First-principles data

With RPBE//rev-vdW-DF2, we obtain for the reaction CHC* → C2* + H* on Ru(0001) precovered with 7.9 CO per nm² (1.02 nm² cell) a forward barrier E_a,fwd, referenced to the adsorbed reactant of 1.72 eV, a reverse barrier referenced to the products adsorbed separately of 0.92 eV and a TS energy shift, covered minus clean surface, gas-referenced of 1.50 eV.

With r²SCAN+rVV10//rev-vdW-DF2, we obtain for the reaction CH2CCH2* → CH2CCH* + H* on Mo(321) (remark: the same calculation in rev-vdW-DF2 missed its lab check) a forward barrier E_a,fwd, referenced to the adsorbed reactant of 0.33 eV and an E_a,app (from the gas-phase reactant) of -3.05 eV.

Calculations on dissociation of adsorbed cyclo[CCH(O)CH₂CH₂CCHCH₂CH₂] into cyclo[CCH(O)CH₂CH₂CCHCH₂CH]* and H* on Rh(111) with optB88-vdW//rev-vdW-DF2 (remark: the same calculation in rev-vdW-DF2 missed its lab check) yield a forward barrier E_a,fwd, referenced to the adsorbed reactant of 0.35 eV.